PBEsol+D3(BJ) gives substitutional K on the Ba site in BaCuGe3 (I4mm) (1 in 5) (remark: doubtful: it includes the strain energy of another functional's geometry) a ΔE_sub of 1.55 eV.
DFT-r2SCAN predicts that the (110) facet of Y2ScAg (P4/mmm) (7.4 Å film) has a calculated VBM–CBM gap of 0.00 eV.
DFT-r2SCAN predicts that SrPdNiAl5 (Imm2) has a V/N of 18.1 Å3/atom.
DFT-PBEsol predicts that the (110) facet of Pt2Pd3Cu (P4/mmm) (3.9 Å film) has a work function φ of 5.41 eV.
r2SCAN+rVV10 gives Pb4SSe3 (P2_1/m) a V/N of 28.3 Å3/atom.
vdW-DF-C09 gives a neutral Ga-site vacancy (site 4 of 4) in InGaPAs (R3m) (48-atom cell, from the pure elements) (remark: doubtful: it includes the strain energy of another functional's geometry) a defect formation enthalpy ΔH_f of 3.32 eV.
DFT-PBEsol predicts that Ba4Sr2AlGaO2 (I4/mmm) has a bulk modulus of 38 GPa.
DFT-HSE06 gives the (010) facet of Sr2HfBiO6 (P2_1/c) (11.9 Å film) a calculated lowest direct bandgap of 2.869 eV.
DFT-HSE06 predicts that Pd2Ag5 (C2/c) (remark: doubtful: it includes the strain energy of another functional's geometry) has a formation energy from the elements of -0.10 eV per atom.
DFT-PBEsol gives the (010) facet of In2ZrF6 (C2/m) (7.7 Å film) a γ_surf of 0.11 J/m².
DFT-HSE06 gives the (11-20) surface of CoPt2Ni3 (P3m1) (5.3 Å film) a net magnetic moment μ of 0.96 μ_B/atom.
DFT-PBEsol predicts that TaNb2MoC2 (P3m1) has an electronic density of states near the Fermi level (within about 0.4 eV) of 0.384 states/eV per atom.